Calculated properties

| Compound | Space group | Theory | Result |
|---|---|---|---|
| Au2CrNbV4 | #115 | r2SCAN meta-GGA | shear modulus 81 GPa; Young's modulus 207 GPa |
| CoRu3 | #194 | r2SCAN meta-GGA | bulk modulus 288 GPa |